First-principles data

Sr₂RhH₆ (space group Fm-3m), (210)-oriented surface; DFT-r2SCAN; surface energy 0.7 J/m^2
ScAg₃In₂ (space group P-62m), (21-30)-oriented surface; DFT-r2SCAN; surface energy 0.6 J/m^2
CoAl₆ (space group Cmcm), (101)-oriented surface, spin-unpolarized; DFT-r2SCAN; surface energy 1.0 J/m^2
Zr₂BN (space group R-3m), (01-15)-oriented surface; DFT-r2SCAN; surface energy 2.1 J/m^2
HgBe₄Te₅ (space group I-4m2), (101)-oriented surface; r²SCAN+rVV10; surface energy 0.5 J/m^2
Ti₃O (space group P6₃/mmc), (10-10)-oriented surface; DFT-r2SCAN; surface energy 2.0 J/m^2
Ba₂Te₃Se₃ (space group Cm), (110)-oriented surface; DFT-r2SCAN; surface energy 0.3 J/m^2
Ga₄AsP₃ (space group P-43m), (311)-oriented surface; DFT-r2SCAN; surface energy 1.1 J/m^2
Cu₂HfO₄ (space group I4₁/a), (110)-oriented surface; r²SCAN+U; surface energy 1.6 J/m^2
Ti₄C₃N (space group Pm-3m), (100)-oriented surface; DFT-r2SCAN; surface energy 1.7 J/m^2
Ru₃Si (space group P4/mmm), (001)-oriented surface; DFT-r2SCAN; surface energy 2.5 J/m^2
Cu₃Sn (space group P6₃/mmc), (0001)-oriented surface; DFT-r2SCAN; surface energy 1.0 J/m^2